First-principles data

Q: What does hybrid DFT (HSE06) give for a Pt_Hf center in ordered Hf₀.₅Zr₀.₅O₂ (P-1) (ordered alloy)?
A: The distance from the Pt atom to its nearest neighbour, O (charge -2) is 1.96 Å, the displacement of the Pt atom from the lattice site (charge -2) is 0.85 Å, the distance from the Pt atom to its nearest neighbour, O (charge -4) is 1.91 Å and the displacement of the Pt atom from the lattice site (charge -4) is 1.41 Å.

Q: What does hybrid DFT (HSE06) give for Pt on Y's site in rhombohedral YOF (R-3m)?
A: The distance from the Pt atom to its nearest neighbour, O (charge +3) is 1.80 Å, the displacement of the Pt atom from the lattice site (charge +3) is 0.28 Å, the distance from the Pt atom to its nearest neighbour, O (charge +2) is 1.87 Å, the displacement of the Pt atom from the lattice site (charge +2) is 0.29 Å, the distance from the Pt atom to its nearest neighbour, O (charge +1) is 1.96 Å and the displacement of the Pt atom from the lattice site (charge +1) is 0.30 Å.